| crystal | symmetry | case | method | remark | result |
|---|---|---|---|---|---|
| (101) Rh5W4Zn surface | P4/mmm | 10.9-Å-thick slab | HSE06 | doubtful: it includes the strain energy of another functional's geometry | surface energy per unit area 3.1 J/m² |
| Sc2C | P-3m1 | - | LDA | - | electronic density of states near the Fermi level (within about 0.4 eV) 0.838 states/eV per atom |